First-principles data

Task: estimate the BEEF-vdW result for Cd2 Mg2 S3 Se1 (No. 123) (remark: doubtful: the gap is so narrow that the bands may be crossed or inverted).
Answer: calculated direct band gap 0.928 eV

Task: estimate the GGA-PBEsol result for epsilon1-Cu3Ge (Pmmn) (+2.4% uniaxial strain along [010]).
Answer: mean density of states in a window of roughly ±0.2 eV centred on E<sub>F</sub> 0.270 states/eV per atom, strain energy per atom 1.948 meV/atom and uniaxial stress (tension positive) 2.331 GPa

Q: What does GGA-PBEsol give for Ag2 F3 (No. 167) (starting from the R-3 structure)?
A: The mean density of states in a window of roughly ±0.2 eV centred on E<sub>F</sub> is 0.467 states/eV per atom and the energy per atom referenced to the R-3c structure is 0.00 meV/atom.

Task: estimate the TASK result for O3 S1 Zn4 (No. 121) (+1.6% uniaxial strain parallel to [110]).
Answer: effective mass of electrons 0.23 m_0